Calculated properties

- loss of one I atom from adsorbed MoO2I2 to the Mo(321) surface, leaving MoO2I* and I*, at an aluminum precoverage of 5.4 atoms per nm², in-plane cell area 1.11 nm²: harmonic transition-state theory on r²SCAN+rVV10//rev-vdW-DF2 (remark: the same calculation in rev-vdW-DF2 missed its lab check on clean surfaces' barriers; may be too fast, as any rise to the separated fragments isn't counted) log10 of the reaction probability per collision from the gas (300 °C) 0.0
- Si3H8(ads) → SiH3SiH2SiH2(ads) + H(ads) on TiSi2(111) (C54 phase, Si termination, F precoverage 15.4 nm⁻²), in-plane cell area 1.36 nm²: harmonic transition-state theory on rev-vdW-DF2 (remark: this method missed its lab check on clean surfaces' barriers; the layer has a lower arrangement that the search missed; the surface itself rearranges; counts from the reactant's rearranged layer; may include a further rebuilding of the surface) log10 of the reaction probability per collision from the gas (300 °C, if the layer doesn't block it) -14.8
- reaction Ir(Me-amd)(CO)2* → Ir(Me-amd)(CO)* + CO* on Ir(111) precovered with 5.0 C2H5 per nm², 1.61 nm² cell, Me-amd: N,N'-dimethylacetamidinate: harmonic transition-state theory on RPBE//rev-vdW-DF2 (remark: may be too fast, as any rise to the separated fragments isn't counted) log10 of the reaction probability per collision from the gas (300 °C, if the layer doesn't block it) -29.5
- dissociation of adsorbed H2O into adsorbed OH and H on CH2CHCHCH2-precovered Ru(0001) (2.0 CH2CHCHCH2 per nm²), in-plane cell area 1.02 nm²: harmonic transition-state theory on optB88-vdW//rev-vdW-DF2 (remark: the same calculation in rev-vdW-DF2 missed its lab check on clean surfaces' barriers; any barrier to entering the layer is left out) log10 of the reaction probability per collision from the gas (300 °C, if the layer doesn't block it) -3.2
- reaction Sc(Me-amd)Cp2* → ScCp2* + Me-amd* on Al/Sc-terminated Al3Sc(111) precovered with 10.3 Sc per nm², 2.03 nm² cell, Me-amd: N,N'-dimethylacetamidinate: harmonic transition-state theory on rev-vdW-DF2 (remark: this method missed its lab check on clean surfaces' barriers; the barrier may be far too high, as the path may not begin at the reactant's lowest pose; may be too fast, as any rise to the separated fragments isn't counted) log10 of the reaction probability per collision from the gas (300 °C) 0.0
- the reaction Cu(dmap)2* → Cu(CH3N(CH3)CH2CH(CH2)O)(dmap)* + H* on Al-terminated θ-CuAl2(001) precovered with 16.4 H per nm², 1.83 nm² cell, dmap: 1-dimethylamino-2-propoxide: harmonic transition-state theory on RPBE//rev-vdW-DF2 (remark: the barrier may be far too high, as the path may not begin at the reactant's lowest pose; the surface itself rearranges; the layer rearranges into a higher form than its reference, and a lower one may exist; may include a further rebuilding of the surface; may be too fast, as any rise to the separated fragments isn't counted) log10 of the reaction probability per collision from the gas (300 °C, if the layer doesn't block it) -29.7
- SiH2Cl2* → SiH2Cl* + Cl* step on TaSi2(10-12) with Si termination and 9.2 Cl per nm² preadsorbed, in-plane cell area 1.53 nm²: harmonic transition-state theory on rev-vdW-DF2 (remark: this method missed its lab check on clean surfaces' barriers; the layer has a lower arrangement that the search missed; the surface itself rearranges; counts from the reactant's rearranged layer; the top may be too high, as its layer is in a higher form than the reactant's; may include a further rebuilding of the surface; the layer is metastable; only an estimate, as no saddle converged) log10 of the reaction probability per collision from the gas (300 °C, if the layer doesn't block it) -26.8
- the reaction Al(CH3)3* → Al(CH3)2* + CH3* on Al/Ir-terminated IrAl(110) precovered with 2.9 PF3 per nm², 1.02 nm² cell: harmonic transition-state theory on RPBE//rev-vdW-DF2 (remark: no saddle, as the path falls straight to the products) log10 of the reaction probability per collision from the gas (300 °C, if the layer doesn't block it) -9.5
- the reaction Co(tmeda)Cl2* → Co(CH3N(CH2)CH2CH2N(CH3)CH3)Cl2* + H* on Si-terminated CoSi2(111) precovered with 2.7 N(CH3)2 per nm², 1.49 nm² cell, tmeda: tetramethylethylenediamine: harmonic transition-state theory on optB88-vdW//rev-vdW-DF2 (remark: the same calculation in rev-vdW-DF2 missed its lab check on clean surfaces' barriers; may be too fast, as any rise to the separated fragments isn't counted; further bonds break past the saddle) log10 of the reaction probability per collision from the gas (300 °C, if the layer doesn't block it) -7.0
- elementary step SiI3CH3(ad) → CH3(ad) + SiI3(ad) on HfSi(210) terminated by Si atoms (axis order b < c < a): harmonic transition-state theory on RPBE//rev-vdW-DF2 (remark: it probably has a faster way to split; only an estimate, as no saddle converged) log10 of the reaction probability per collision from the gas (300 °C) -6.0
- TaI5(ads) → TaI4(ads) + I(ads) on Al-terminated Al3Ta(110), CH3-precovered at 7.2 nm⁻², in-plane cell area 1.4 nm²: harmonic transition-state theory on rev-vdW-DF2 (remark: this method missed its lab check on clean surfaces' barriers; the layer has a lower arrangement that the search missed; the layer rearranges into a higher form than its reference, and a lower one may exist; any barrier to entering the layer is left out; only an estimate, as no saddle converged; may be too fast, as any rise to the separated fragments isn't counted) log10 of the reaction probability per collision from the gas (300 °C, if the layer doesn't block it) -2.3
- H2(ads) → 2 H(ads) on Al-terminated Al3Ti(110), Cl precoverage 11.4 nm⁻², in-plane cell area 1.4 nm²: harmonic transition-state theory on optB88-vdW//rev-vdW-DF2 (remark: the same calculation in rev-vdW-DF2 missed its lab check on clean surfaces' barriers; the layer has a lower arrangement that the search missed; the barrier may be far too high, as the path may not begin at the reactant's lowest pose; the surface itself rearranges; may include a further rebuilding of the surface; a lower path may have been missed; DFT didn't follow the whole path) log10 of the reaction probability per collision from the gas (300 °C, if the layer doesn't block it) -7.9
- reaction Al(C2H5)3* → Al(C2H5)2* + C2H5* on Al-terminated RuAl(100) precovered with 1.9 dmbd per nm², 1.61 nm² cell, dmbd: 2,3-dimethylbutadiene: harmonic transition-state theory on RPBE//rev-vdW-DF2 (remark: the layer rearranges into a higher form than its reference, and a lower one may exist; may be too fast, as any rise to the separated fragments isn't counted) log10 of the reaction probability per collision from the gas (300 °C, if the layer doesn't block it) -29.5
- reaction SiH3CH3* → SiH2CH3* + H* on Si-terminated MnP-type RhSi(011) (axes b < a < c) precovered with 4.4 PF3 per nm², in-plane cell area 1.58 nm²: harmonic transition-state theory on rev-vdW-DF2 (remark: this method missed its lab check on clean surfaces' barriers; any barrier to entering the layer is left out) log10 of the reaction probability per collision from the gas (300 °C, if the layer doesn't block it) -2.8
- the reaction Rh(CH2CHCH2)(CO)2* → Rh(CH2CHCH2)(CO)* + CO* on Al/Rh-terminated RhAl(110) precovered with 4.0 C2H5 per nm², 1.01 nm² cell: harmonic transition-state theory on RPBE//rev-vdW-DF2 (remark: may be too fast, as any rise to the separated fragments isn't counted) log10 of the reaction probability per collision from the gas (300 °C, if the layer doesn't block it) -10.2
- SiH3N(CH3)2* → SiH2N(CH3)2* + H* elementary reaction on Si-terminated IrSi ((011) facet, axes b < a < c) with an Cl precoverage of 7.6 per nm², in-plane cell area 1.57 nm²: harmonic transition-state theory on r²SCAN+rVV10//rev-vdW-DF2 (remark: the same calculation in rev-vdW-DF2 missed its lab check on clean surfaces' barriers; the layer rearranges into a higher form than its reference, and a lower one may exist; any barrier to entering the layer is left out; may be too fast, as any rise to the separated fragments isn't counted) log10 of the reaction probability per collision from the gas (300 °C, if the layer doesn't block it) -6.7
- reaction PtF6* → PtF5* + F* on Si-terminated PtSi(011) (axes b < a < c) precovered with 5.1 F per nm², in-plane cell area 1.58 nm²: harmonic transition-state theory on RPBE//rev-vdW-DF2 (remark: the barrier may be too high, as the path starts above the reactants' lowest state; the surface itself rearranges; the layer rearranges into a higher form than its reference, and a lower one may exist; a lower path, on which other bonds change too, may exist; any barrier to entering the layer is left out; may be too fast, as any rise to the separated fragments isn't counted; further bonds break past the saddle) log10 of the reaction probability per collision from the gas (300 °C, if the layer doesn't block it) 0.0
- reaction Rh(EtCp)(chd)* → Rh(chd)* + (EtCp)* on Rh(211) precovered with 7.3 CO per nm², 1.78 nm² cell, chd: 1,3-cyclohexadiene: harmonic transition-state theory on RPBE//rev-vdW-DF2 (remark: the barrier may be far too high, as the path may not begin at the reactant's lowest pose; a lower path may have been missed; may be too fast, as any rise to the separated fragments isn't counted) log10 of the reaction probability per collision from the gas (300 °C, if the layer doesn't block it) -37.9
- surface reaction SiH3CH3_ad → SiH2CH3_ad + H_ad on Si-terminated MoSi2(112) (tetragonal phase) in the presence of 8.1 coadsorbed Cl per nm², in-plane cell area 1.24 nm²: harmonic transition-state theory on optB88-vdW//rev-vdW-DF2 (remark: the same calculation in rev-vdW-DF2 missed its lab check on clean surfaces' barriers; the layer has a lower arrangement that the search missed; the surface itself rearranges; the layer rearranges into a higher form than its reference, and a lower one may exist; may include a further rebuilding of the surface) log10 of the reaction probability per collision from the gas (300 °C, if the layer doesn't block it) -15.6
- reaction Ni(acac)2* → Ni(CH3C(O)CC(CH3)O)(acac)* + H* on Al/Ni-terminated NiAl(110) precovered with 11.0 H per nm², 1.64 nm² cell, acac: acetylacetonate: harmonic transition-state theory on RPBE//rev-vdW-DF2 (remark: may be too fast, as any rise to the separated fragments isn't counted) log10 of the reaction probability per collision from the gas (300 °C, if the layer doesn't block it) -33.8
- reaction Al(C2H5)3* → Al(C2H5)2* + C2H5* on Al/Co-terminated CoAl(110) precovered with 2.2 CH2CHCH2 per nm², in-plane cell area 0.91 nm²: harmonic transition-state theory on rev-vdW-DF2 (remark: this method missed its lab check on clean surfaces' barriers; no saddle, as the path falls straight to the products; may be too fast, as any rise to the separated fragments isn't counted) log10 of the reaction probability per collision from the gas (300 °C, if the layer doesn't block it) -0.1
- the reaction Nb(CH3)3Cl2* → Nb(CH2)(CH3)2Cl2* + H* on Si-terminated NbSi2(10-12) precovered with 6.5 CH3 per nm², 1.53 nm² cell: harmonic transition-state theory on r²SCAN+rVV10//rev-vdW-DF2 (remark: the same calculation in rev-vdW-DF2 missed its lab check on clean surfaces' barriers; the barrier may be far too high, as the path may not begin at the reactant's lowest pose; the saddle has no imaginary mode on a rigid slab; the surface itself rearranges; the layer rearranges into a higher form than its reference, and a lower one may exist; may include a further rebuilding of the surface; may be too fast, as any rise to the separated fragments isn't counted) log10 of the reaction probability per collision from the gas (300 °C, if the layer doesn't block it) -14.7
- Si2Cl6* dissociation to SiCl2SiCl3* + Cl* on the Co/Si termination of CoSi(100), EtCp-precovered at 1.9 nm⁻², in-plane cell area 1.56 nm²: harmonic transition-state theory on RPBE//rev-vdW-DF2 (remark: may be too fast, as any rise to the separated fragments isn't counted) log10 of the reaction probability per collision from the gas (300 °C, if the layer doesn't block it) -11.9
- surface reaction SiCl4_ad → SiCl3_ad + Cl_ad on Si-terminated WSi2(112) (tetragonal phase) in the presence of 12.1 coadsorbed O per nm², in-plane cell area 1.24 nm²: harmonic transition-state theory on r²SCAN+rVV10//rev-vdW-DF2 (remark: the same calculation in rev-vdW-DF2 missed its lab check on clean surfaces' barriers; the barrier may be too high, as the path starts above the reactants' lowest state; the surface itself rearranges; the layer rearranges into a higher form than its reference, and a lower one may exist; may include a further rebuilding of the surface; the barrier may be too low, as DFT didn't follow the whole path; may be too fast, as any rise to the separated fragments isn't counted) log10 of the reaction probability per collision from the gas (300 °C, if the layer doesn't block it) -17.1
- formation of SiH3SiHSiH3* and H* from Si3H8* on the Ni/Si-terminated NiSi(111) slab with CO preadsorbed at a surface density of 8.6 nm⁻², in-plane cell area 1.16 nm²: harmonic transition-state theory on rev-vdW-DF2 (remark: this method missed its lab check on clean surfaces' barriers; the barrier may be too high, as the path starts above the reactants' lowest state; the surface itself rearranges; the layer rearranges into a higher form than its reference, and a lower one may exist) log10 of the reaction probability per collision from the gas (300 °C, if the layer doesn't block it) -17.2
- reaction HCl* → Cl* + H* on Ru/Si-terminated CsCl-type RuSi(110) precovered with 3.1 Cl per nm², in-plane cell area 0.97 nm²: harmonic transition-state theory on rev-vdW-DF2 (remark: this method missed its lab check on clean surfaces' barriers; any barrier to entering the layer is left out) log10 of the reaction probability per collision from the gas (300 °C, if the layer doesn't block it) -0.3
- reaction Ni(CH2CHCH2)2* → Ni(CH2CHCH2)* + CH2CHCH2* on Si-terminated NiSi2(111) precovered with 5.2 CH2CHCH2 per nm², in-plane cell area 1.15 nm²: harmonic transition-state theory on rev-vdW-DF2 (remark: this method missed its lab check on clean surfaces' barriers; the layer has a lower arrangement that the search missed; the layer rearranges into a higher form than its reference, and a lower one may exist; the search may have missed a lower arrangement of the layer; any barrier to entering the layer is left out; may be too fast, as any rise to the separated fragments isn't counted) log10 of the reaction probability per collision from the gas (300 °C, if the layer doesn't block it) -8.8